Simulation summary

hexagonal cadmium selenide (space group P6₃mc), glide on (0001) with slip vector 1/3[2-1-10], shuffle set by LDA on r2SCAN geometries (remark: not checked against measurements) → unstable stacking fault energy (relaxed only along the normal) 496 mJ/m²
orthorhombic platinum silicide (space group Pnma), [010](101) slip, interplanar spacing at the slip plane 1.53 Å, lattice parameters b < a < c by r2SCAN meta-GGA (remark: not checked against measurements) → unstable stacking fault energy (relaxed only along the normal) 713 mJ/m², fraction of the slip at the energy's maximum (relaxed only along the normal) 0.45, greatest restoring stress (relaxed only along the normal) 8.64 GPa
C (space group Fd-3m), slip by 1/2[1-10] on (111), in the glide set by PBEsol on r2SCAN geometries (remark: not checked against measurements) → unstable stacking fault energy (relaxed only along the normal) 14287 mJ/m²
cubic indium antimonide (space group F-43m), glide on (111) with slip vector 1/6[11-2], glide set by PBEsol on r2SCAN geometries (remark: not checked against measurements) → unstable stacking fault energy (relaxed only along the normal) 887 mJ/m², fault energy after the whole slip (relaxed only along the normal) 34.8 mJ/m²
GaAs (space group P63mc), slip by 1/3[-12-10] on (10-10), between atomic planes 2.31 Å apart by PBEsol on r2SCAN geometries (remark: not checked against measurements) → unstable stacking fault energy (also relaxed sideways) 1005 mJ/m²
hexagonal indium phosphide (space group P6₃mc), glide on (0001) with slip vector 1/3[2-1-10], shuffle set by PBEsol on r2SCAN geometries (remark: not checked against measurements) → unstable stacking fault energy (also relaxed sideways) 831 mJ/m²
cubic zinc selenide (space group F-43m), glide on (111) with slip vector 1/2[1-10], shuffle set, n = 10×10²⁰ cm⁻³ by HSE06 on r2SCAN geometries (remark: not checked against measurements) → unstable stacking fault energy (also relaxed sideways) 580 mJ/m²
cubic scandium trialuminide (space group Pm-3m), glide on (111) with slip vector 1/6[11-2], interplanar spacing at the slip plane 2.34 Å, 2% biaxial tensile strain in the slip plane by LDA on r2SCAN geometries (remark: not checked against measurements) → unstable stacking fault energy (relaxed only along the normal) 614 mJ/m², fault energy after the whole slip (relaxed only along the normal) 574 mJ/m²
cubic tantalum (space group Im-3m), glide on (110) with slip vector 1/2[1-11], εzz = −3% (z ∥ plane normal), enthalpy at the corresponding fixed σzz by RPBE on r2SCAN geometries (remark: not checked against measurements) → unstable stacking fault energy (relaxed only along the normal) 824 mJ/m²
cubic aluminum phosphide (space group F-43m), glide on (110) with slip vector 1/2[1-10] by LDA on r2SCAN geometries (remark: not checked against measurements) → unstable stacking fault energy (also relaxed sideways) 1448 mJ/m²
cubic silicon carbide (space group F-43m), glide on (111) with slip vector 1/2[1-10], shuffle set by HSE06 on r2SCAN geometries (remark: not checked against measurements) → unstable stacking fault energy (relaxed only along the normal) 4226 mJ/m²
hexagonal rhenium (space group P6₃/mmc), glide on (0001) with slip vector 1/3[1-100] by PBEsol on r2SCAN geometries (remark: not checked against measurements) → unstable stacking fault energy (relaxed only along the normal) 741 mJ/m², fault energy after the whole slip (relaxed only along the normal) 220 mJ/m²